Calculated properties

When one Br atom on free-standing graphene with a divacancy whose 4 rim atoms each carry one H is calculated with r²SCAN+rVV10 (remark: the atom probably desorbs more easily than it passes), the zero-point energy correction to the permeation barrier from the adsorption site is 0.01 eV. When one F atom on a free-standing h-BN sheet, one layer thick, with a Stone–Wales bond-rotation defect (relaxed defect asymmetric between its two sides, one designated the upper) is calculated with r²SCAN+rVV10 (remark: bonds of the sheet break open; the atom heals the defect), the zero-point correction to the barrier to pass through the sheet from where it lands (from above) is 0.01 eV. When Cl/h-BN (one atom on a free-standing monolayer with a single N vacancy) (relaxed defect asymmetric between its two sides, one designated the upper) is calculated with r²SCAN+rVV10 (remark: the atom probably desorbs more easily than it passes; assumes that the spin changes freely), the zero-point correction to the barrier to pass through the sheet from where it lands (from above) is 0.02 eV. We ran r²SCAN+rVV10 on a defect-free freestanding 1H-WS$_2$ monolayer with one H atom on it (remark: bonds of the sheet break open; the atom probably desorbs more easily than it passes) and found that its zero-point energy correction to the permeation barrier from the adsorption site is -0.04 eV.